Calculated properties

When Se on Si's site next to Te on Si's site in diamond cubic Si (Fd-3m) (charge +1, spin 1/2, about C3v symmetry, nucleus: Si with 3 Si at 2.33 to 2.35 Å and 1 Te at 2.57 Å, 4.83 Å from the atom with the most spin, mean of 3 alike) is calculated with HSE (remark: probably depends on the cell's size; sensitive to the k-mesh; the isotropic part lacks core polarization), the principal ²⁹Si hyperfine value (smallest in size) is -1.00 MHz, the principal ²⁹Si hyperfine value (middle in size) is -1.01 MHz and the principal ²⁹Si hyperfine value (largest in size) is -4.78 MHz. We ran HSE on a Re atom occupying a Si lattice site (Re_Si) in alpha-quartz silica (charge +2, spin 1/2, about C2 symmetry, nucleus: Si with 4 O at 1.58 to 1.73 Å, 3.28 Å from the atom with the most spin, mean of 2 alike) (remark: the isotropic part lacks core polarization) and found that its principal ²⁹Si hyperfine value (smallest in size) is -3.64 MHz, its principal ²⁹Si hyperfine value (middle in size) is -3.72 MHz and its principal ²⁹Si hyperfine value (largest in size) is -6.72 MHz.